Computed values

r²SCAN+rVV10 predicts that a shorted capacitor of tetragonal (P4mm) PbTiO3 (001) between VO2-ended SrVO3(001) electrodes (17 cation planes thick, ending in PbO, cubic perovskite SrVO3 strained to fit the film, abrupt single-domain model, planes counted from the interface that the polarization points away from) (remark: not checked against measurements) has an out-of-plane polar off-centering of cations relative to anions in cation plane 7 of 0.35 angstrom, an out-of-plane polar off-centering of cations relative to anions in cation plane 8 of 0.27 angstrom, an out-of-plane polar off-centering of cations relative to anions in cation plane 9 of 0.35 angstrom, an out-of-plane polar off-centering of cations relative to anions in cation plane 10 of 0.27 angstrom, an out-of-plane polar off-centering of cations relative to anions in cation plane 11 of 0.35 angstrom and an out-of-plane polar off-centering of cations relative to anions in cation plane 12 of 0.27 angstrom. r²SCAN+rVV10 predicts that GaMe2Cl adsorbed on bare Cu(111) (coverage 1.14 per nm², reacted: split into GaC2H6 (on Cu) and Cl (on Cu), 1 Ga-Cl bond opened) has a minimum Ga-Cu distance between adsorbate Ga and surface Cu of 2.52 angstrom and a minimum Cl-Cu distance between adsorbate Cl and surface Cu of 2.40 angstrom. DFT (LDA) gives a periodic (110) heterostructure of rutile-structured TiO2 and HfO2 (2 and 2 cation planes in turn, stress-free, space group P-1, the ideal rutile cell's axes a ≤ b) (remark: the same calculation in r2SCAN+rVV10 missed its lab check; undoped rutile TiO2 comes out much too soft) a frequency of the a-polarised soft phonon of 172 cm-1, a b-axis soft-mode frequency of 172 cm-1, a soft-mode frequency (E ∥ c) of 78 cm-1, a soft-mode share of the a-axis lattice permittivity of 0.10, a b-axis soft-mode contribution normalized to the b-axis ionic dielectric constant of 0.20 and a soft-mode fraction of the ionic dielectric constant along c of 0.20. scalar-relativistic r²SCAN gives an isolated pair of neutral Rb and Ir atoms (lowest electronic state found, the interaction energy over the bare nuclei's repulsion) (remark: not checked against measurements) a φ(r = 0.8 Å) of 0.0119, a φ(r = 0.9 Å) of 0.00815 and a φ(r = 1 Å) of 0.00557. PBEsol + Boltzmann transport gives LuPdAl (#189) (remark: the same calculation in r2SCAN missed its lab check; the lattice has imaginary phonons at 295 K in one or more functionals) an electron mean free path in the a direction at 295 K, as the ρλ product over the electron-phonon resistivity of 4.85 nm, an electron mean free path in the c direction at 295 K, as the ρλ product over the electron-phonon resistivity of 4.65 nm, a current-weighted electron MFP along a at 295 K of 5.27 nm and a c-axis electron mean free path at 295 K (current-weighted average) of 5.27 nm. r²SCAN-D4//ωB97X-D3(BJ) gives gaseous Sn(GeH3)Cl3 (name: trichloro(germyl)tin) (remark: not checked against measurements) a vertical IE of 10.12 eV, an adiabatic ionization potential of 9.61 eV, a VEA of 0.75 eV, an adiabatic EA of 2.01 eV and a vertical detachment energy of the anion of 3.35 eV. optB88-vdW//rev-vdW-DF2 gives the CO2/Mo(111) adsorption system (remark: the same calculation in rev-vdW-DF2 missed its lab check) an adsorption energy E_ads (negative = bound) of -2.03 eV and an E_f [H2O(g)/CH4(g)/H2(g) reference] of -0.16 eV. r²SCAN+rVV10 gives single Cu atom on suspended single-layer 1T-PtSe2 with one V_Se in the top face (where it lands from below) (remark: this method missed its lab check) a z coordinate relative to the sheet's mid-plane of -2.20 angstrom. LAK predicts that interstitial Cl in a TiN(001)/m-ZrO2(010)/TiN(001) stack with an excess of 5.5 O per nm² (2.3 Å from the electrode's outer plane at interface 1, 9.2×10¹³ per cm²) (remark: one site in one model) has a defect-to-electrode electron transfer (Bader charge analysis) of -0.53 and a net Bader charge of the Cl atom of -0.68 e. HSE06 on r²SCAN geometries predicts that an O atom (neighbours In at 2.04 Å (which has 4 O), In at 2.12 Å (5 O), In at 2.22 Å (6 O); 2.57 Å from the defect) at an O vacancy (charge +1; the missing O was bonded to 3 In and 1 Ga; nearest metals Ga at 1.9 Å, In at 2.1 Å, In at 2.4 Å, In at 2.5 Å and In at 3.7 Å) in amorphous indium-gallium oxide (3:1 In:Ga) (remark: not checked against measurements; a learned potential made the glass; this form is never the stable one in HSE06) has a ¹⁷O isotropic hyperfine coupling constant of -53.8 MHz, a principal value of A(¹⁷O) with the smallest magnitude of -40.9 MHz, a ¹⁷O hyperfine tensor eigenvalue of second-largest magnitude of -41.3 MHz and a ¹⁷O HFC tensor principal value of greatest magnitude of -79.1 MHz. r²SCAN+rVV10 on rescaled r²SCAN geometries gives a H interstitial in TiAl3 (#139) (most stable site, H taken from H2 gas) (remark: not checked against measurements) a solution energy without ZPE correction of 0.10 eV and a dissolution energy with r2SCAN zero-point correction of 0.14 eV. r²SCAN+rVV10 gives monolayer SnTe in the SnS structure (at +4% strain along the armchair axis with the other axis held, relaxed from a polar start) (remark: not checked against measurements) an armchair lattice constant of 4.789 angstrom, a zigzag lattice constant of 4.501 angstrom, a vertical distance between the topmost and bottommost atoms of 2.95 angstrom, a ferroelectric displacement of the metal atoms in the armchair direction of 0.350 angstrom, an in-plane 2D polarization of 301 pC/m and an effective charge from the dipole moment per metal atom divided by its polar displacement of 5.8 e. DFT (r2SCAN) gives an O atom (neighbours Zn at 1.97 Å (which has 4 O), Zn at 2.01 Å (5 O), Zn at 2.05 Å (5 O), In at 2.10 Å (6 O)) in a-In–Ga–Zn–O with cation ratio In:Ga:Zn = 1:3:6 (defect-free, quenched sample 1) (remark: not checked against measurements; a learned potential made the glass) an O 1s XPS binding energy shift (initial-state approximation) referenced to the mean of all O sites in the defect-free film of -0.22 eV. CCSD(T)//ωB97X-D3(BJ) predicts that the gas-phase dissociative electron attachment e⁻ + BMeCl → BCl⁻ + CH3 (remark: not checked against measurements) has a thermochemical threshold at 0 K of 2.73 eV. r²SCAN ΔSCF on HSE06 geometries predicts that an O atom (bonded to 1 H at 0.98 Å, 1 Zn at 2.09 Å and 2 In at 2.23 to 2.26 Å; bonded to the added H; 2.5 Å into the amorphous InGaZnO4 from the interface) at a Ga vacancy with added H (charge -2; 2.9 Å into the amorphous InGaZnO4 from the interface) in a stack of amorphous SiO2 on an amorphous InGaZnO4 substrate (remark: atoms' shifts narrowly missed their lab check; one small model of the interface; includes a wider rearrangement of the stack) has an O 1s binding energy shift relative to the average inside the defect-free amorphous InGaZnO4 of 0.53 eV. PBEsol on r²SCAN geometries gives interstitial Al diffusion in ZrB2 (#191) (remark: not checked against measurements; may not be converged with the cell's size; a lower path may be missing) an E_sol of Al at the highest saddle point (μ_Al = E_bulk) of 12.14 eV. DFT (r2SCAN) gives an O vacancy holding one H (charge 0; as H on metal; the missing O was bonded to 2 In and 1 Zn; nearest metals In at 1.9 Å, In at 2.3 Å, Zn at 2.4 Å, In at 3.2 Å and Zn at 3.3 Å) in underdense amorphous InGaZnO4 of density 5.53 g/cm³ (remark: not checked against measurements; a learned potential made the glass; this form is never the stable one in HSE06) a square root of the second central moment of the full EPR spectrum due to In, Ga and H hyperfine interactions of 483.6 mT, an RMS field spread σ_B of the whole In, Ga and H EPR hyperfine pattern about its center of gravity (largest single-nucleus contribution excluded) of 22.8 mT and a spin-density participation ratio normalised to a cell of about 170 atoms of 0.029. ωB97X-D3(BJ) gives the gas-phase addition MoO2Cl2 + CH4 → Mo(CH3O)(OH)Cl2 a reaction entropy ΔS_r (298 K, 1 bar) of -99.8 J/(mol K) and a ΣZPE(products) − ΣZPE(reactants) of 9.5 kJ/mol. transition-state theory on optB88-vdW//r²SCAN+rVV10 predicts that the reaction [C4H9O3P]H* + Ru(EtCp)2 → [C4H9O3P]Ru(EtCp)* + EtCpH (Ru(EtCp)2 = bis(ethylcyclopentadienyl)ruthenium) at a full inhibitor layer of butylphosphonic acid (bound by BuPO3H2 + H* → PC4H10O3* + H2; 5.1 per nm²), less one molecule per cell, on Si(100)-(2×1) with H-Si-Si-H surface dimers (one H per dimer atom) (1.18 nm² cell, gas at 10 Pa) (remark: not checked against measurements; with estimated vibrations) has a −k_B d ln k_des/d(1/T) of the gaseous product at 250 °C of 1.12 eV and a log10 of the rate coefficient for desorption of the gaseous product in s⁻¹ at 250 °C of 7.0. ωB97M-V/SMD//B3LYP-D4 predicts that F⁻ attack on the germanium model cluster GeH(GeH3)(OH)-GeH3 with Ge–Ge bond rupture in aqueous solution (3 further explicit waters, etchant at 1 mol/L, an alternative to the lowest path found, associative path) (remark: this method missed its lab check; rough, as a constrained structure stands in for a saddle; ωB97M-V's barriers for Ge and SiGe are far above those from measured etch rates) has a largest free energy barrier at 25 °C measured from the reactants or any preceding minimum of 126.4 kJ/mol. RPBE on r²SCAN+rVV10 geometries gives one Cr atom on free-standing monolayer 1T-PtS2 with two S vacancies, one in each face and as close as they can be (remark: not checked against measurements; may not be converged; the empty opening is metastable; a trap on the path costs more to leave; the highest hop lies on one face, not in the crossing; leaving the opening costs more) an E_b for penetration through the sheet, from the landing site of 0.28 eV. vdW-DF2 gives Ti(OMe)4 adsorbed on Ir(111), with a quarter layer of O in fcc hollows (2×2) (coverage 0.98 per nm², intact) (remark: a bond of the surface opens) a minimum Ti-O distance between adsorbate Ti and surface O of 1.78 angstrom. HSE06//r²SCAN+rVV10 predicts that the removal of one surface atom as NH3(g) on β-Si3N4(0001) with 6.0 NH2 and 6.0 NH per nm², after adsorbing 2.7 HCl per nm² (1.50 nm² cell) (remark: not checked against measurements; an upper bound) has a ΔE_rem (minimum over sites found, any ligands supplied by the surface) of 1.00 eV. ωB97M-V/C-PCM//B3LYP-D4 gives the aqueous cleavage of the Si-O bond of Si(OH)3-OAl(OH)2(H2O) (a cluster model of a silicate of Al) by water (3 further explicit waters, in pure water, an alternative to the lowest path found, associative path) (remark: this method missed its lab check; the metal has fewer neighbors than in many solids, so may react far more easily than its film; the metal may hold too few waters; forms with a further bridge, which can be much lower, were left out) a largest free energy barrier at 25 °C measured from the reactants or any preceding minimum of 88.5 kJ/mol. harmonic transition-state theory on rev-vdW-DF2 gives AlHCl(ads) → AlH(ads) + Cl(ads) on Al-terminated θ-phase CuAl2(001) (remark: this method missed its lab check on barriers) a log10(k_f/s⁻¹) at 200 °C of 8.4, a log10(k_f/s⁻¹) at 300 °C of 9.1, a log10(k_f/s⁻¹) at 400 °C of 9.6 and a log10 of the reverse reaction rate per site in s⁻¹ at unit coverages and 300 °C of 9.0. ωB97M-V//ωB97X-D3(BJ) predicts that gas-phase F⁺ formation via e⁻ + SrF → Sr + F⁺ + 2e⁻ (remark: not checked against measurements) has a thermochemical threshold at 0 K of 22.82 eV. RPBE on r²SCAN+rVV10 geometries predicts that single Ni atom on free-standing monolayer 1H-MoTe2 with a single Mo vacancy (remark: the same calculation in r2SCAN+rVV10 missed its lab check) has an adsorption energy at the most stable site, relative to the isolated atom (positive = bound) of 5.63 eV and an energy at the penetration transition state, referenced to the free atom of -5.49 eV. ωB97X-D3(BJ) gives gaseous BHF⁺ (singlet, cation of: fluorohydridoboron) a harmonic frequency 1 of 4 (lowest to highest) of 736 cm-1, a harmonic frequency 2 of 4 (lowest to highest) of 744 cm-1, a harmonic frequency 3 of 4 (lowest to highest) of 1641 cm-1 and a harmonic frequency 4 of 4 (lowest to highest) of 2853 cm-1. ωB97M-V without VV10//ωB97X-D3(BJ) predicts that gaseous CrO2I2 (name: diiododioxochromium) (remark: not checked against measurements) has a mean static electronic polarizability volume α′ of 16.9 Å³. rev-vdW-DF2 gives Hf(N(CH3)2)3N adsorbed on Hf/N-terminated HfN(100) (remark: the program warned about an electronic state) a q_ads (Bader) of -1.31 e, a ΔΦ (after minus before adsorption) at one adsorbate per 1.54 nm² of 0.33 eV and an upper end of the adsorbate's harmonic vibrational spectrum of 3013 cm-1. DFT (r2SCAN) predicts that oxygen vacancy (V_O) in amorphous gallium zinc oxide with Ga:Zn = 1:5 (Fermi level at the conduction band minimum, against ½O2) (remark: a learned potential made the glass; not checked against measurements) has a σ_Ef at the most stable site, over samples, q = +2 of 0.23 eV and a σ_Ef at the most stable site, over samples, q = 0 of 0.17 eV. HSE06 on r²SCAN geometries predicts that an In atom (bonded to 6 O at 2.17 to 2.29 Å) in amorphous In-Ga-Zn oxide (In:Ga:Zn = 10:1:1) (defect-free, quenched sample 4) (remark: such values missed their lab check, which had only other elements; a learned potential made the glass) has a ¹¹⁵In quadrupole coupling C_Q (eQV_zz/h) of 170 MHz.